DFT results

According to SevenNet-0 (machine-learned potential), Hf2SnGeO8 (#59) has a transverse speed of sound in a polycrystal of 3.386 km/s and an elastic Debye temperature of 491.6 K.
At the DFT (r2SCAN) level, Pt3Fe4 (#146) shows a transverse speed of sound in a polycrystal of 1.549 km/s and an elastic Debye temperature of 218.6 K.
According to PET-MAD-S 1.6 (machine-learned potential), Zr2Ti2Si3GeTe4 (#9) (remark: doubtful: it relaxed to a cell whose proportions differ from the given one's by over 8%) has a transverse speed of sound in a polycrystal of 2.270 km/s and an elastic Debye temperature of 265.8 K.
When Nb (Im-3m) is measured, the Debye temperature is 277 K (calorimetric, low-temperature specific heat). When Nb (bcc, Im-3m) is measured, the transverse speed of sound is 2100 m/s. According to DFT-PBEsol, Nb (#227) has a transverse speed of sound in a polycrystal of 2.409 km/s and an elastic Debye temperature of 307.5 K.
According to HSEsol, Sr2AuAl (#38) has a transverse speed of sound in a polycrystal of 1.572 km/s and an elastic Debye temperature of 166.6 K.
At the DFT-PBEsol level, BaSrTl2I6 (#146) shows a transverse speed of sound in a polycrystal of 0.764 km/s and an elastic Debye temperature of 71.25 K.
According to DFT-PBEsol, InAl3P2Sb2 (#35) has a transverse speed of sound in a polycrystal of 2.814 km/s and an elastic Debye temperature of 316.4 K.
At the PET-OMAD-S (machine-learned potential) level, Ir2HgGa (#131) shows a transverse speed of sound in a polycrystal of 1.886 km/s and an elastic Debye temperature of 254.9 K.
At the DFT (r2SCAN) level, Ta4RuFe3 (#123) shows a transverse speed of sound in a polycrystal of 2.404 km/s and an elastic Debye temperature of 327.4 K.
At the DFT-PBEsol level, Pt5Co2Sn (#139) (lattice fixed to that of Ni5Co2Sn) shows a transverse speed of sound in a polycrystal of 3.115 km/s and an elastic Debye temperature of 463.5 K.
At the PET-OMAD-S (machine-learned potential) level, Sc4CSeS2 (#67) shows a transverse speed of sound in a polycrystal of 3.983 km/s and an elastic Debye temperature of 514.3 K.
At the DFT (r2SCAN) level, ZrMn6GaSn5 (#187) (lattice fixed to that of ZrMn6GaPb5) shows a transverse speed of sound in a polycrystal of 2.397 km/s and an elastic Debye temperature of 287.1 K.